[r2SCAN+rVV10] initially bare Co(0001), after adsorbing 4.8 Cl per nm², 0.63 nm² cell (remark: from a provisional projection): mean ICOHP of the intact back bonds to Co before the modification (surface Co bonded to 1 Cl of the added atoms) = -1.26 eV, mean ICOHP of the intact back bonds to Co after the modification (surface Co bonded to 1 Cl of the added atoms) = -1.19 eV
[PBEsol] perovskite KTaO3, (111) film at -2% biaxial strain, space group R-3m, pseudocubic axes a ≤ b ≤ c (remark: the same calculation in PBEsol on the r2SCAN+rVV10 structure missed its lab check): optical permittivity along a = 5.43, optical permittivity along b = 5.43, optical permittivity along c = 5.43
[r²SCAN] cubic yttrium(III) oxide, Al–N complex (Al_Y–N_O), charge +3, on the Y site with 6 O at 2.25 to 2.33 Å, atom: N with 2 O at 1.48 to 1.51 Å, 1 Al at 1.91 Å and 2 Y at 2.65 to 2.88 Å, part of the defect: Bader charge of N (ground state) = -0.44 e
[r²SCAN] alpha-quartz germanium oxide, Al–vacancy complex (Al_Ge–v_O), q = +1: Bader charge of O (one atom 2.2 Å from the defect's centre) = -1.18 e, Bader charge of O (one atom 2.6 Å from the defect's centre) = -1.40 e, Bader charge of Ge (one atom 2.7 Å from the defect's centre) = 2.45 e, Bader charge of O (one atom 2.8 Å from the defect's centre) = -1.41 e, Bader charge of O (one atom 3.1 Å from the defect's centre) = -1.21 e, Bader charge of O (one atom 3.2 Å from the defect's centre, the lower in value of 2 sorts there) = -1.43 e
[r2SCAN+rVV10] clean RuAl(110), C atom (bonded to H and 2 C) of intact adsorbed NiCp2, adsorbate coverage of 1.00 per nm² (remark: partly dissociated, with a bond stretched by over 18%): bond length C-H = 1.08 Å, shortest bond length C-C = 1.40 Å, longest bond length C-C = 1.42 Å, height above the adsorbate-free surface's top heavy atom = 3.1 Å
[rev-vdW-DF2] reaction Rh(CH2CHCHCH2)(Cp)* → Rh(cyclo[CCHCHCHCH])(CH2CHCHCH2)* + H* on Rh(211) precovered with 11.2 H per nm², A = 1.78 nm² (remark: this method missed its lab check on clean surfaces' barriers; it binds differently on the clean surface): energy of the transition state less that on the clean surface, both relative to the gas = 1.01 eV
[r²SCAN] amorphous gallium-zinc oxide (5:1 Ga:Zn), O atom (bonded to 2 Ga at 1.77 Å), quenched sample no. 3, free of defects (remark: such values missed their lab check; a learned potential made the glass): quadrupole coupling C_Q of ¹⁷O = 5.39 MHz, field-gradient asymmetry η = 0.50
[ωB97M-V/SMD//B3LYP-D4 with 12 explicit outer waters] half-cell reaction [WOF2(OH)2]⁻(aq) + H2O + H⁺(aq) + e⁻ ⇌ [WF2(OH)3(H2O)]⁻(aq) in water (remark: the method's mean absolute error on like measurements is 0.19 V): standard reduction potential vs SHE = -0.79 V
[RPBE//r2SCAN+rVV10] β-ZrF4(100) slab with one ZrF4 unit added, reaction Zr(CO)* + CO(g) → Zr(CO)2* at the added Zr atom (originally bonded to 6 F), cell area 1.54 nm² (remark: not checked against measurements): reaction energy of the ligand's uptake = 0.41 eV
[r²SCAN] gallium mononitride (GaN) in P63mc, recoiling Ga atom, B4 (wurtzite) structure, knock-on atom with 4 bonds to N, 192-atom box at 0 K, impulse tilted about 3° from one bond and directed towards its other end, 3° from aiming at a first neighbour, at 108° to the c axis, N atom at forward distance 1.9 Å and lateral offset 0.1 Å, one simulation with 27.1 eV initial kinetic energy (remark: not checked against measurements): potential energy over the perfect crystal's (at the trajectory's highest frame) = 22.94 eV
[transition-state theory on HSE06-D3(BJ)//r2SCAN+rVV10] α-cristobalite SiO2(101) at a hydroxyl coverage of 4.9 nm⁻² (one OH per silanol Si), reaction La-O-H* + GaMe3 → La-O-GaMe2* + CH4 (next cycle's ligand exchange; following O-H* + LaCp3 → O-La(C5H5)2* + CpH and then O-La(C5H5)2* + H2O → O-La(C5H5)(OH)* + CpH and then O-La(C5H5)(OH)* + H2O → O-La(OH)2* + CpH; the grafted La is bonded to two O and two OH of the surface), simulation cell of area 1.63 nm² (remark: r2SCAN+rVV10 missed its lab check on barriers; the starting surface has a lower form): log10 of the rate of crossing the barrier in s⁻¹ (from the gas at 1 Torr, per free site, 300 °C) = -0.2, log10 of the rate of crossing the barrier in s⁻¹ (from the gas at 1 Torr, per free site, 400 °C) = -0.1, log10 of the rate constant of crossing the barrier in s⁻¹ (from the adsorbed state, 100 °C) = -4.3, log10 of the rate constant of crossing the barrier in s⁻¹ (from the adsorbed state, 200 °C) = -0.6, log10 of the rate constant of crossing the barrier in s⁻¹ (from the adsorbed state, 300 °C) = 1.7, log10 of the rate constant of crossing the barrier in s⁻¹ (from the adsorbed state, 400 °C) = 3.4
[HSE06-D3(BJ)//r2SCAN+rVV10] H/Ge(111), reaction GeCl2(g) + H* → GeHCl2* (insertion in a surface bond) at a surface Ge atom, surface supercell of 1.25 nm² (remark: not checked against measurements): adsorption energy before reaction (negative if bound) = -0.67 eV, reaction energy (from the separated reactants to the product) = -1.33 eV
[PBEsol] Mg- and W-codoped o-HfO2 (Pca2₁), Mg at 3.12% and W at 3.12% of the cation sublattice, zero stress, single Hf30MgWO64 SQS cell, homogeneous polarization switching with polar and spacer layers interchanged (remark: not checked against measurements): switching barrier = 69.5 meV per formula unit, energy of the reversed state relative to the start, with the dopants left in place = -0.8 meV per formula unit, spontaneous polarization (half the charge switched along c) = 53.6 μC/cm²
[ωB97M-V//ωB97X-D3(BJ)] gas-phase reactant complex of MoOF4 + CH3CH(CH3)OH -> MoO(CH3CH(CH3)O)F3 + HF (protolysis), S = 0 (remark: not checked against measurements): enthalpy at 298 K relative to the separated reactants = -81.7 kJ/mol
[B2GP-PLYP-D3(BJ)//ωB97X-D3(BJ)] gas-phase dissociative electron attachment e⁻ + Hf(allyl)(NMe2)3 → Hf(NMe2)3 + allyl⁻ (remark: not checked against measurements): thermochemical threshold energy at 0 K = 2.59 eV
[HSE06] c-boron nitride, N-site Cl, electrically neutral (remark: from a small supercell, whose images affect the defect strongly): distance from Cl to B (the nearest B) = 1.81 Å, stretching force constant between Cl and B (the nearest B) = 9.6 eV/Å², distance from Cl to B (the 2nd to 3rd nearest B) = 1.82 Å, stretching force constant between Cl and B (the 2nd to 3rd nearest B) = 8.6 eV/Å², distance from Cl to B (the 4th nearest B) = 2.21 Å, stretching force constant between Cl and B (the 4th nearest B) = 5.4 eV/Å²
[PBEsol ΔSCF on r2SCAN+rVV10 geometries] hydroxylated m-HfO2(-111) slab with 2.3 singly coordinated and 2.3 bridge-bonded OH groups per nm² of surface, surface O atom (bonded to Hf, and to Si of the adsorbate; accepting an H bond from O; level with the adsorbate-free surface's top heavy atom) beside the adsorbed product of the step O-SiH2(NEt2)* + H2O → O-SiH2(OH)* + HNEt2 (earlier: SiH2(NEt2)2 binds at O-H and loses NEt2 as HNEt2), adsorbate coverage of 0.76 per nm² (remark: its lab check passed, but had no case like this; the product may have lower forms): core-level O 1s binding energy (from the vacuum level of the adsorbate-free surface, calibrated to one measured line) = 535.41 eV, core-level O 1s binding-energy shift (relative to the substrate's own line) = 0.06 eV
[r²SCAN] a-InGaZnO (In:Ga:Zn = 1:1:4), O atom (bonded to 1 In and 3 Zn; 2.95 Å from the defect) at an O vacancy holding one H (charge -1; as H on metal; the missing O was bonded to 1 In and 3 Zn; nearest metals Zn at 1.7 Å, Zn at 1.9 Å, Zn at 2.0 Å, In at 2.4 Å and Zn at 3.6 Å) (remark: not checked against measurements; a learned potential made the glass; it may ionize in a larger cell; metals trap two of the electrons, and in HSE06 such forms are almost never as stable as charge +1; includes a lasting rearrangement of the glass; without the cell's charged background, about 0.2 eV higher per unit of positive charge; with the core hole its sign may differ): initial-state O 1s binding-energy shift (relative to its element's mean in the defect-free film) = 0.02 eV, initial-state O 1s binding-energy shift (relative to the same atom without the defect) = -0.15 eV
[HISS] H interstitial in an amorphous Sn-Zn mixed oxide (Sn:Zn = 1:2 by moles of metal), number of atoms: 154, sample index: 4, Fermi level: CBM, reference: ½H2 (remark: a learned potential made the glass; not checked against measurements): formation energy at the most stable site (charge +1) = -0.70 eV, formation energy at the most stable site (charge -1, counting only the hydride at -1) = 0.39 eV, formation energy at the most stable site (charge -1, as a hydroxyl beside two trapped electrons) = -0.17 eV
[DD-PBE0 on HSE06 geometries] 4H-carborundum, Mg–Si complex (Mg_Si–Si_C), 4H polytype, charge -1, spin 1/2, on the quasi-cubic site of C and the quasi-cubic site of Si, about C3v symmetry, nucleus: Si with 3 Si at 2.17 Å and 1 Mg at 2.40 Å, part of the defect and with the most spin (remark: the isotropic part lacks core polarization): isotropic ²⁹Si hyperfine coupling a = -275 MHz, axial ²⁹Si hyperfine coupling b (A∥ = a + 2b) = -59.9 MHz
[HSE06 on r2SCAN geometries] a-InGaZnO (In:Ga:Zn = 2:1:1), H atom (neighbours In at 2.02 Å (which has 5 O), Zn at 2.02 Å (3 O), In at 2.09 Å (4 O); nearest O at 2.43 and 2.54 Å) at an O vacancy with one H 2.0 Å away (charge 0; as H on metal; the missing O was bonded to 2 In and 2 Zn; the metals nearest to the vacant site are In at 2.1 Å, In at 2.2 Å, Zn at 2.2 Å, Zn at 2.4 Å and Zn at 3.4 Å) (remark: a learned potential made the glass; it may ionize in a larger cell; this form is never the stable one in HSE06): net s spin on the atom (in its PAW sphere) = 0.014 electrons
[r2SCAN+rVV10 on r2SCAN geometries] NiAl in Pm-3m, cleavage through a sheet of Al on Ni sites in the (110) plane, 2.16 Al per nm² or 1 per 4 primitive cells of the plane, neutral cell, cut between atomic planes 2.02 Å apart, with Ni and Al outermost on both sides (remark: not checked against measurements): change in the relaxed work of separation per Al atom (its segregation energy from the crystal to the new surface, negative if it embrittles) = -1.30 eV, relative change in the relaxed work of separation (from the pure crystal's) = -11.1 %, relaxed work of separation (both faces together) = 3.58 J/m²
[r2SCAN+rVV10//rev-vdW-DF2] CH3CH2CCH(a) → CH3CH2CC(a) + H(a) on CoSi2(110)-Co/Si (remark: not checked against measurements): reaction energy (each species adsorbed separately) = 0.89 eV
[rev-vdW-DF2] interstitially dissolved fluorine just under the stepped (211) face of iridium, least strongly bound atom of the F adlayer (9.6 nm⁻², 7 per cell), lowest-energy site at a depth of 2.15 to 4.3 Å, other adatoms remaining on the surface: largest displacement of a host atom (in the cell, from all its F atoms together) = 0.67 Å, strain energy of the host lattice (in the cell, from all its F atoms together) = 4.10 eV